Calculated properties

Compound & Space group & Case & Method & Remark & Result \\
\hline
InGaZnO₄ quenched into the amorphous state at 3 K ps⁻¹ & - & Zn atom (neighbours O at 1.87, 1.92 and 2.01 Å; H at 1.65 Å; nearest metal Zn at 2.87 Å; 1.65 Å from the defect) at an O vacancy holding two H (charge 0; as two H on metals; the missing O was bonded to 2 In, 1 Ga and 1 Zn; nearest metals Ga at 1.7 Å, Zn at 2.0 Å, In at 2.2 Å, In at 2.6 Å and Zn at 3.3 Å) & LAK ΔSCF on r²SCAN geometries & not checked against measurements; a learned potential made the glass & Zn 2p core-level shift (CLS) from the mean Zn binding energy in the pristine film 0.13 eV \\
non-crystalline In-Zn oxide of metal composition In:Zn = 1:3 & - & Zn atom (neighbours O at 1.90, 1.93 and 1.96 Å; nearest metal Zn at 2.83 Å; 2.27 Å from the defect) at an O vacancy (charge +2; the missing O was bonded to 1 In and 3 Zn; nearest metals Zn at 2.1 Å, In at 2.2 Å, Zn at 2.3 Å, Zn at 2.4 Å and In at 3.4 Å) & HSE06 ΔSCF on r²SCAN geometries & not checked against measurements; a learned potential made the glass; includes a lasting rearrangement of the glass; without the cell's charged background, about 0.2 eV higher per unit of positive charge & Zn 2p core-level shift (CLS) from the mean Zn binding energy in the pristine film 0.59 eV \\
wurtzite ZnO & P63mc & F on O's site, charge +1, atom: Zn with 3 O at 1.92 to 1.93 Å and 1 F at 2.17 Å, 2.2 Å from the defect & r²SCAN ΔSCF & such values missed their lab check, which had only other elements & Zn 2p core-level shift relative to the perfect crystal 0.98 eV; initial-state component of the zinc 2p XPS chemical shift, referenced to the defect-free host 0.94 eV; screening contribution to the Zn 2p binding-energy shift with respect to the pristine crystal 0.04 eV \\